Computed values

Calculations on Ca$_2$HfTaP$_4$ [P2/m, #10] with r²SCAN yield a bulk modulus of 96 GPa.

Calculations on CrMnRuSb [F-43m, #216] with r²SCAN yield a d ln μ/d ln V of the magnetic moment μ of 1.34 and a bulk modulus (K) of 122 GPa.

With HSE06, we obtain for PbAsO$_2$Cl [P2$_1$2$_1$2$_1$, #19] a calculated bandgap energy of 4.48 eV.

With r2SCAN+rVV10, we obtain for C$_8$H$_{10}$Li$_4$O$_{13}$ [C222$_1$, #20] a stiffness coefficient c$_{11}$ of 83.6 GPa, a stiffness coefficient c$_{12}$ of 37.5 GPa, a stiffness coefficient c$_{13}$ of 21.5 GPa, a stiffness coefficient c$_{22}$ of 67.1 GPa, a stiffness coefficient c$_{23}$ of 19.6 GPa and a stiffness coefficient c$_{33}$ of 34.2 GPa.

Calculations on K$_2$ErBiTe$_4$ [P2/m, #10] with r2SCAN+rVV10 yield an average Bader volume of K of 22.5 Å³, an average Bader volume of Er of 17.3 Å³, an average Bader volume of Bi of 26.2 Å³ and an average Bader volume of Te of 48.6 Å³.

With r2SCAN+U, we obtain for Co4TeO8 [P-1] a n(Co 3d) per atom summed over filled states of 7.1, a centre of gravity of the occupied Co 3d states with respect to the top of the valence band of -3.06 eV, a n(Te 5s) per atom summed over filled states of 0.7, a centre of gravity of the occupied Te 5s states with respect to the top of the valence band of -10.18 eV, a n(Te 5p) per atom summed over filled states of 1.2 and a centre of gravity of the occupied Te 5p states with respect to the top of the valence band of -6.34 eV.

With HSE06, we obtain for ordered Sr$_3$BiSb$_{0.5}$P$_{0.5}$ [P2$_1$/c, #14] a calculated bandgap energy of 1.05 eV.

With r2SCAN+rVV10 shifted to the HSE06 gap, we obtain for Rb$_2$BiPuTe$_4$ [P2/m, #10] a long-wavelength refractive index of 2.70, a clamped-ion dielectric permittivity ε(∞) of 7.29, an index of refraction at 589 nm of 3.09, a Δn(λ → ∞) of 0.324, a refractive-index anisotropy at 589 nm of 0.671 and a direct-transition absorption onset at α = 1 × 10⁴ cm⁻¹ of 2.16 eV.

Calculations on Y$_5$IrPd$_2$ [Pbam, #55] with r²SCAN yield a plasma frequency of 2.56 eV, a root-mean-square Fermi velocity of 2.94 ×10⁵ m/s, a ρ$_0$ × λ of 24.1 ×10⁻¹⁶ Ω m², a lowest plasma frequency ω$_p$ of 1.92 eV, a plasma frequency along the direction where it is highest of 3.32 eV and a product of resistivity and electron mean free path along the most favourable axis of 15.1 ×10⁻¹⁶ Ω m².

Calculations on MgSiF6 [P-31c] with r²SCAN yield a d$_{NN}$(Si–F) of 1.69 Å and a d$_{NN}$(Mg–F) of 2.00 Å.

With r²SCAN, we obtain for La$_2$CuAuAl$_6$ [P4mm, #99] a real dielectric function ε$_1$(633 nm) of -3.5 and an imaginary part of the dielectric function at 633 nm of 25.

With r²SCAN, we obtain for MgHf$_2$Zr [P4mm, #99] an average Bader volume of Mg of 9.8 Å³, an average Bader volume of Hf of 25.7 Å³ and an average Bader volume of Zr of 29.0 Å³.

With r2SCAN shifted to the HSE06 gap, we obtain for CaRhTeO6 [P-31c] a long-wavelength refractive index of 2.26, a clamped-ion dielectric permittivity ε(∞) of 5.09, an index of refraction at 589 nm of 2.31, a Δn(λ → ∞) of 0.423, a refractive-index anisotropy at 589 nm of 1.970 and a direct-transition absorption onset at α = 1 × 10⁴ cm⁻¹ of 1.85 eV.

With r²SCAN, we obtain for SrAg2 [Imma] an unscreened plasma energy of the conduction electrons of 4.56 eV, a lowest bare plasma energy over all polarisations of 4.10 eV, an energy of the lowest plasmon mode of 7.46 eV, a −ε′/ε″ (633 nm) of 0.66, a solar absorptance α$_s$ (opaque) of 34 % and a T$_{vis}$ of a 10 nm film of 34 %.

Calculations on MnPt5 [P-62m] with r²SCAN yield a n(Mn 3d) per atom summed over filled states of 5.4, a Mn 3d-band center vs. E$_F$ (occupied states) of -2.83 eV, a n(Pt 5d) per atom summed over filled states of 9.0 and a Pt 5d-band center vs. E$_F$ (occupied states) of -3.30 eV.

Calculations on Hf6CuGa2 [P-62m] with r²SCAN yield a cell volume per atom of 19.4 Å3/atom.